Simulation summary

At the DFT-r2SCAN level, O_i in amorphous InGaZnO4 (charge -1, with O bonded to Zn at 1.90 Å, Ga at 1.96 Å, In at 2.62 Å) (remark: a learned potential made the glass) shows an atoms-in-molecules (AIM) charge on that oxygen atom of -0.95 e.